| Formula | Space group | observed | Theory | ΔHf [eV atom⁻¹] |
|---|---|---|---|---|
| S5 Si2 | I41/acd | - | r2SCAN+rVV10 | -0.57 |
| Co1 Zn1 | Pnma | - | PBEsol | 0.01 |
| Fe8 O24 V7 | R3 | - | r2SCAN+U | -2.06 |
| B41 Ba6 O13 | C2 | - | r2SCAN | -1.26 |
| Ge1 La2 | I4/mmm | - | r2SCAN | -0.73 |
| Nb3 Ni1 Si2 | P42/mmc | - | r2SCAN | -0.51 |
| TaOsIr | Cmmm | - | r2SCAN | -0.53 |
| Sr4O2(SO4)S | P1 | - | r2SCAN | -2.54 |
| Rb2PaCl6 | Fm-3m | - | HSEsol | -2.19 |
| Al1 B4 Be1 Mn4 | Immm | - | r2SCAN | -0.34 |
| Mn1 Ta1 V4 | F-43m | - | r2SCAN | 0.06 |
| Cu9 Ge1 | P-1 | - | r2SCAN | 0.00 |
| Ga3 S4 | R-3m | - | r2SCAN+rVV10 | -0.66 |
| Bi1 In1 Nb3 | I4/mmm | - | r2SCAN+rVV10 | -0.04 |
| GaNbO3 | R-3 | - | r2SCAN | -2.20 |
| Cr1 I1 Te1 | P41212 | - | r2SCAN+rVV10 | -0.50 |
| Al1 Nb2 Ti1 | P42/mmc | - | r2SCAN | -0.23 |
| Li1 Mn1 Pb3 S9 Ta4 | R3m | - | r2SCAN+rVV10 | -1.10 |
| Se1 Si1 | R3m | - | optB86b-vdW | 0.02 |
| Hf4 N1 Zr3 | I4/mmm | - | r2SCAN | -0.44 |
| Bi1 Ca2 N3 Sr1 | P21/m | - | r2SCAN | -0.82 |
| VP | P-6m2 | VP (P63/mmc): formation enthalpy -255.2 kJ/mol (298 K) | r2SCAN+rVV10 | -0.88 |
| Ag2 Al1 Pd1 | P2/m | - | r2SCAN | -0.40 |
| Al1 Ni4 P1 Se4 | P3m1 | - | r2SCAN+rVV10 | -0.54 |
| Mo2 Ni1 O6 | P42/mnm | - | r2SCAN+U | -1.83 |
| Lu2 O5 Zn2 | Pnma | - | r2SCAN | -2.76 |
| O5 Sn1 W1 | P4/nmm | - | r2SCAN+rVV10 | -1.96 |
| Au1 Co1 Cu1 Se3 | P3m1 | - | r2SCAN+rVV10 | -0.20 |
| La2Er2Mg2InAl | P-4m2 | - | r2SCAN | -0.34 |
| Co1 O1 | Cccm | Co1 O1 (cubic, Fm-3m): formation enthalpy -1.24 eV/atom (298 K) | HSE06 | -1.25 |
| Ba1 S3 Ti1 | Pna21 | - | r2SCAN+rVV10 | -1.94 |
| Ca4ZrSi4O14·5H2O | P1 | - | r2SCAN+rVV10 | -2.44 |